Computed values

Q: What does PBEsol give for a neutral calcium antisite on the iridium site (CaIr) in Ca3Ir2B (C2/c) (24-atom cell, μ_i = μ_i(pure element))?
A: The formation enthalpy is 2.57 eV.